DFT results

According to HSE06-D3(BJ)//r2SCAN+rVV10, the reaction Al* + 3 F* + NH3(g) → Al vacancy + AlF3(NH3)(g) at a top Al atom (originally bonded to 5 F) on surface site with coordination number 5 on α-AlF3(01-12) (surface area of 1.92 nm² per cell) (remark: not checked against measurements) has an overall reaction energy per atom removed of 3.41 eV.
At the r2SCAN+rVV10 level, the reaction Hf* + 4 Cl* + 2 HNMe2(g) → Hf vacancy + HfCl2(NMe2)2(g) + 2 HCl(g) at a top Hf atom (originally bonded to 4 O and 3 Cl) on Cl-covered monoclinic HfO2(-111), 9.2 Cl atoms/nm² (surface area of 1.31 nm² per cell) (remark: this method missed its lab check on which materials etch; includes the strain of a crowded layer; may include a rearrangement of the surface) shows an overall reaction energy per atom removed of 3.15 eV.
According to HSE06-D3(BJ)//r2SCAN+rVV10, the reaction Hf* + 4 F* + Zn(C2H5)2(g) → Hf vacancy + HfF3(C2H5)(g) + ZnF(C2H5)(g) at a top Hf atom (originally bonded to 6 F) on amorphous HfF4 (surface area of 1.39 nm² per cell) (remark: r2SCAN+rVV10 missed its lab check on which materials etch; one site of one small amorphous model) has an overall reaction energy per atom removed of 3.74 eV.
At the HSE06-D3(BJ)//r2SCAN+rVV10 level, the reaction Zn* + 2 HCl(g) + 2 THF(g) → Zn vacancy holding 2 H + ZnCl2(THF)2(g) at a top Zn atom (originally bonded to 3 O) on bare wurtzite ZnO(10-10) (1.34 nm² cell) (remark: not checked against measurements) shows an overall reaction energy per atom removed of -2.68 eV.
At the r2SCAN+rVV10 level, the reaction La* + 3 F* + 3 H2(g) → La vacancy + LaH3(g) + 3 HF(g) at a top La atom (originally bonded to 9 F) on LaF3(0001) (1.33 nm² cell) (remark: this method missed its lab check on which materials etch) shows an overall reaction energy per atom removed of 13.98 eV.
According to RPBE//r2SCAN+rVV10, the reaction Zr* + 4 F* + Si(CH3)3(OCH3)(g) → Zr vacancy + ZrF3(OCH3)(g) + SiF(CH3)3(g) at a top Zr atom (originally bonded to 6 F) on β-ZrF4 (100) surface (surface area of 1.54 nm² per cell) (remark: r2SCAN+rVV10 missed its lab check on which materials etch) has an overall reaction energy per atom removed of 0.45 eV.
According to RPBE//r2SCAN+rVV10, the reaction Hf* + 4 F* + 2 CO(g) → Hf vacancy + HfF4(CO)2(g) at a top Hf atom (originally bonded to already come out onto the surface, 6.3 Å from its site, and has 6 F) on fluorinated m-HfO2(-111) with 18.3 F/nm² (rebuilt surface, 1.31 nm² simulation cell) (remark: not checked against measurements; the surface has many rebuilt forms, and lower ones may exist; the surface is metastable, as it has a lower form) has an overall reaction energy per atom removed of 0.89 eV.
At the ωB97M-V//r2SCAN+rVV10 level, the reaction Zr* + 4 F* + 2 H(Me2amd)(g) → Zr vacancy + ZrF2(Me2amd)2(g) + 2 HF(g) (Me2amd = N,N'-dimethylacetamidinate) at a top Zr atom (originally bonded to 6 F) on β-ZrF4 (100) surface (surface area of 1.54 nm² per cell) (remark: r2SCAN+rVV10 missed its lab check on which materials etch) shows an overall reaction energy per atom removed of 4.23 eV.
At the HSE06-D3(BJ)//r2SCAN+rVV10 level, the etch reaction ZnF2(s) + HCl(g) → ZnFCl(g) + HF(g) of bulk ZnF2 (P42/mnm) (remark: only r2SCAN+rVV10 has a lab check's verdict) shows an overall reaction energy per atom removed of 1.85 eV.
According to RPBE//r2SCAN+rVV10, the reaction Al* + 3 F* + SiH4(g) → Al vacancy + AlHF2(g) + SiH3F(g) at a top Al atom (originally bonded to 3 F and 3 O) on α-Al2O3(0001) slab with a fluorinated surface holding 10.2 F per nm² (rebuilt surface, 1.37 nm² simulation cell) (remark: r2SCAN+rVV10 missed its lab check on which materials etch; the starting site has a lower form; the surface has many rebuilt forms, and lower ones may exist) has an overall reaction energy per atom removed of 3.30 eV.
At the r2SCAN+rVV10 level, the reaction In* + 3 F* + Zn(C2H5)2(g) → In vacancy + InF2(C2H5)(g) + ZnF(C2H5)(g) at a top In atom (originally bonded to 6 F) on (01-12)-oriented InF3 surface (surface area of 1.17 nm² per cell) (remark: this method missed its lab check on which materials etch) shows an overall reaction energy per atom removed of 4.22 eV.
At the RPBE//r2SCAN+rVV10 level, the reaction Sn* + 4 F* + 3 SiCl4(g) → Sn vacancy + SnFCl3(g) + 3 SiFCl3(g) at a top Sn atom (originally bonded to 5 O and 1 F) on surface-fluorinated rutile-type SnO2(110) with an areal F density of 9.3 nm⁻² (surface area of 1.29 nm² per cell) (remark: r2SCAN+rVV10 missed its lab check on which materials etch; sensitive to the slab's thickness) shows an overall reaction energy per atom removed of 0.22 eV.
At the RPBE//r2SCAN+rVV10 level, the etch reaction Cu(s) + 2 H(Me2amd)(g) → Cu(Me2amd)2(g) + H2(g) (Me2amd = N,N'-dimethylacetamidinate) of bulk-phase Cu (Fm-3m) (remark: only r2SCAN+rVV10 has a lab check's verdict) shows an overall reaction energy per atom removed of 2.05 eV.
At the rev-vdW-DF2//r2SCAN+rVV10 level, the reaction Mg* + 2 Cl* + 2 HCOOH(g) → Mg vacancy + Mg(HCOO)2(g) + 2 HCl(g) at a top Mg atom (originally bonded to 5 Cl) on (10-14)-oriented MgCl2 surface (surface area of 1.56 nm² per cell) (remark: r2SCAN+rVV10 missed its lab check on which materials etch) shows an overall reaction energy per atom removed of 2.62 eV.
According to RPBE//r2SCAN+rVV10, the reaction Mg* + 2 F* + 2 CH4(g) → Mg vacancy + Mg(CH3)2(g) + 2 HF(g) at a top Mg atom (originally bonded to 5 F) on (110)-oriented MgF2 surface (surface area of 1.58 nm² per cell) (remark: r2SCAN+rVV10 missed its lab check on which materials etch) has an overall reaction energy per atom removed of 8.42 eV.
According to rev-vdW-DF2//r2SCAN+rVV10, the reaction Ga* + 3 F* + Sn(acac)2(g) → Ga vacancy + GaF2(acac)(g) + SnF(acac)(g) at a top Ga atom (originally bonded to 3 F and 2 O) on fluorinated (010)-oriented beta-phase Ga2O3, fluorine areal density 11.6×10¹⁴ cm⁻² (surface area of 1.37 nm² per cell) (remark: r2SCAN+rVV10 missed its lab check on which materials etch; the surface is metastable, as it has a lower form) has an overall reaction energy per atom removed of 2.81 eV.